Crystal & Case & Theory & Remark & Result \\
\hline
adsorbate-free Cu(100) surface & ordered monolayer of the thiol C11H22S (R-SH → RS* + ½ H2, R = undec-10-enyl), 5.26 molecules per nm², 2 per cell & r²SCAN+rVV10 on rev-vdW-DF2 geometries & not checked against measurements; without the metal adatoms that real thiolates bind & reaction energy per molecule (from the uncoated surface and the gas, negative if favourable) -2.54 eV \\
bare GaN(10-10) & ordered monolayer of the carboxylic acid C11H5F17O2 (R-COOH → RCOO* + H*, R = 1H,1H,2H,2H-perfluorodecyl, H* on a surface anion), 2.03 molecules per nm², 1 per cell & optB88-vdW on rev-vdW-DF2 geometries & not checked against measurements & reaction energy per molecule (from the uncoated surface and the gas, negative if favourable) -4.66 eV \\
bare rutile TiO2(110) & ordered monolayer of the alcohol C4H10O (R-OH → RO* + H*, R = butyl, H* on a surface anion), 2.61 molecules per nm², 1 per cell & r²SCAN+rVV10 on rev-vdW-DF2 geometries & not checked against measurements; sensitive to the slab's thickness & reaction energy per molecule (from the uncoated surface and the gas, negative if favourable) -1.61 eV \\
adsorbate-free Al(111) surface & ordered monolayer of the phosphonic acid C10H6F17O3P (R-PO(OH)2 → RPO3H* + ½ H2, R = 1H,1H,2H,2H-perfluorodecyl), 2.42 molecules per nm², 1 per cell & rev-vdW-DF2 & not checked against measurements; a thicker slab binds a little more weakly & reaction energy per molecule (from the uncoated surface and the gas, negative if favourable) -3.08 eV; reaction energy per area (from the uncoated surface and the gas, negative if favourable) -7.5 eV/nm² \\
adsorbate-free Rh(111) surface & ordered monolayer of the carboxylic acid C7HF5O2 (R-COOH → RCOO* + ½ H2, R = pentafluorophenyl), 2.68 molecules per nm², 1 per cell & r²SCAN+rVV10 on rev-vdW-DF2 geometries & not checked against measurements & reaction energy per molecule (from the uncoated surface and the gas, negative if favourable) -1.46 eV; work function of the uncoated surface 5.24 eV \\
bare CoSi2(111), ending in a Si-Co-Si trilayer & ordered monolayer of the carboxylic acid C11H5F17O2 (R-COOH → RCOO* + ½ H2, R = 1H,1H,2H,2H-perfluorodecyl), 2.73 molecules per nm², 1 per cell & optB88-vdW on rev-vdW-DF2 geometries & not checked against measurements & reaction energy per molecule (from the uncoated surface and the gas, negative if favourable) -1.93 eV \\
bare (110)-oriented RuAl surface & ordered monolayer of the sulfonic acid C6H6O3S (R-SO3H → RSO3* + ½ H2, R = phenyl), 3.19 molecules per nm², 2 per cell & optB88-vdW on rev-vdW-DF2 geometries & not checked against measurements; r2SCAN+rVV10's magnetism here may be an artefact; a ring has leant over, and binds through its carbons & reaction energy per molecule (from the uncoated surface and the gas, negative if favourable) -2.10 eV \\
bare Ir(111) & ordered monolayer of the thiol C11H24S (R-SH → RS* + ½ H2, R = undecyl), 4.49 molecules per nm², 2 per cell & r²SCAN+rVV10 on rev-vdW-DF2 geometries & not checked against measurements; a thicker slab probably binds a little more strongly & reaction energy per molecule (from the uncoated surface and the gas, negative if favourable) -2.75 eV \\
bare AlN(10-10) & ordered monolayer of the sulfonic acid C8H18O3S (R-SO3H → RSO3* + H*, R = octyl, H* on a surface anion), 3.24 molecules per nm², 1 per cell & r²SCAN+rVV10 on rev-vdW-DF2 geometries & not checked against measurements & reaction energy per molecule (from the uncoated surface and the gas, negative if favourable) -5.87 eV \\
bare rutile SnO2(110) & ordered monolayer of the sulfonic acid C12H26O3S (R-SO3H → RSO3* + H*, R = dodecyl, H* on a surface anion), 3.11 molecules per nm², 2 per cell & BEEF-vdW on rev-vdW-DF2 geometries & not checked against measurements; sensitive to the slab's thickness & reaction energy per molecule (from the uncoated surface and the gas, negative if favourable) -3.06 eV \\
bare (110)-oriented RuO$_2$ surface & ordered monolayer of the thiol C12H26S (R-SH → RS* + H*, R = dodecyl, H* on a surface anion), 3.4 molecules per nm², 2 per cell & r²SCAN+rVV10 on rev-vdW-DF2 geometries & not checked against measurements; r2SCAN+rVV10's magnetism here may be an artefact; without spin, though the layer may be magnetic & reaction energy per molecule (from the uncoated surface and the gas, negative if favourable) -3.16 eV \\
β-Si$_3$N$_4$(0001) surface bearing 6.0 OH and 6.0 NH per square nanometer & ordered monolayer of the aminosilane C15H33NSi (O-H* + R-SiMe2(NMe2) → O-SiMe2R* + HNMe2, R = undec-10-enyl), 2 molecules per nm², 1 per cell & rev-vdW-DF2 & not checked against measurements; the uncoated surface has a lower, rebuilt form & reaction energy per molecule (from the uncoated surface and the gas, negative if favourable) -1.51 eV; reaction energy per area (from the uncoated surface and the gas, negative if favourable) -3.0 eV/nm² \\
adsorbate-free Ag(111) surface & ordered monolayer of the alcohol C8H18O (R-OH → RO* + ½ H2, R = octyl), 5.56 molecules per nm², 2 per cell & BEEF-vdW on rev-vdW-DF2 geometries & not checked against measurements & reaction energy per molecule (from the uncoated surface and the gas, negative if favourable) 0.22 eV; work function of the uncoated surface 4.65 eV \\
bare Pt(111) & ordered monolayer of the amine C8H19N (R-NH2 → RNH2*, R = octyl), 5 molecules per nm², 1 per cell & optB88-vdW on rev-vdW-DF2 geometries & not checked against measurements & reaction energy per molecule (from the uncoated surface and the gas, negative if favourable) -1.77 eV \\
bare hexagonal La2O3(0001) & ordered monolayer of the thiol C4H10S (R-SH → RS* + H*, R = butyl, H* on a surface anion), 2.99 molecules per nm², 2 per cell & r²SCAN+rVV10 on rev-vdW-DF2 geometries & not checked against measurements; includes a rearrangement of the surface & reaction energy per molecule (from the uncoated surface and the gas, negative if favourable) -1.60 eV \\
bare (110)-oriented NiAl surface & ordered monolayer of the carboxylic acid C12H25NO2 (R-COOH → RCOO* + ½ H2, R = 11-aminoundecyl), 4.33 molecules per nm², 1 per cell & optB88-vdW on rev-vdW-DF2 geometries & not checked against measurements & reaction energy per molecule (from the uncoated surface and the gas, negative if favourable) -3.06 eV \\
pristine (110) surface of rutile GeO$_2$ & ordered monolayer of the thiol C4H10S (R-SH → RS* + H*, R = butyl, H* on a surface anion), 4.2 molecules per nm², 3 per cell & BEEF-vdW on rev-vdW-DF2 geometries & not checked against measurements; sensitive to the slab's thickness; not every molecule is bonded to the surface; protons moved, so the layer isn't quite the equation's product & reaction energy per molecule (from the uncoated surface and the gas, negative if favourable) -1.08 eV \\
adsorbate-free Pd(111) surface & ordered monolayer of the carboxylic acid C11H5F17O2 (R-COOH → RCOO* + ½ H2, R = 1H,1H,2H,2H-perfluorodecyl), 2.54 molecules per nm², 1 per cell & r²SCAN+rVV10 on rev-vdW-DF2 geometries & not checked against measurements; r2SCAN+rVV10's magnetism here may be an artefact; without spin, though the layer may be magnetic & reaction energy per molecule (from the uncoated surface and the gas, negative if favourable) -1.22 eV \\
bare m-HfO$_2$(001) surface & ordered monolayer of the alcohol C10H5F17O (R-OH → RO* + H*, R = 1H,1H,2H,2H-perfluorodecyl, H* on a surface anion), 3.79 molecules per nm², 1 per cell & r²SCAN+rVV10 on rev-vdW-DF2 geometries & not checked against measurements; the surface may rebuild to a lower form & reaction energy per molecule (from the uncoated surface and the gas, negative if favourable) -3.15 eV \\
bare β-Ga2O3(010) & ordered monolayer of the thiol C18H38S (R-SH → RS* + H*, R = octadecyl, H* on a surface anion), 2.91 molecules per nm², 2 per cell & r²SCAN+rVV10 on rev-vdW-DF2 geometries & not checked against measurements; the uncoated surface has a lower, rebuilt form & reaction energy per molecule (from the uncoated surface and the gas, negative if favourable) -3.97 eV \\
bare MgO(100) & ordered monolayer of the alcohol C12H26O (R-OH → RO* + H*, R = dodecyl, H* on a surface anion), 4.55 molecules per nm², 2 per cell & BEEF-vdW on rev-vdW-DF2 geometries & not checked against measurements; protons moved, so the layer isn't quite the equation's product & reaction energy per molecule (from the uncoated surface and the gas, negative if favourable) -1.31 eV \\
bare (001) facet of the β polymorph of Mo$_2$N & ordered monolayer of the thiol C8H18S (R-SH → RS* + ½ H2, R = octyl), 5.54 molecules per nm², 1 per cell & r²SCAN+rVV10 on rev-vdW-DF2 geometries & not checked against measurements; r2SCAN+rVV10's magnetism here may be an artefact; the uncoated surface has a lower, rebuilt form & reaction energy per molecule (from the uncoated surface and the gas, negative if favourable) -2.72 eV \\
bare tetragonal SrTiO3(001), SrO-ended & ordered monolayer of the phosphonic acid C12H27O3P (R-PO(OH)2 → RPO3H* + H*, R = dodecyl, H* on a surface anion), 4.95 molecules per nm², 3 per cell & optB88-vdW on rev-vdW-DF2 geometries & not checked against measurements & reaction energy per molecule (from the uncoated surface and the gas, negative if favourable) -4.25 eV \\
bare wurtzite ZnO(10-10) & ordered monolayer of the amine C10H6F17N (R-NH2 → RNH2*, R = 1H,1H,2H,2H-perfluorodecyl), 2.98 molecules per nm², 1 per cell & rev-vdW-DF2 & not checked against measurements & reaction energy per molecule (from the uncoated surface and the gas, negative if favourable) -2.15 eV; reaction energy per area (from the uncoated surface and the gas, negative if favourable) -6.4 eV/nm² \\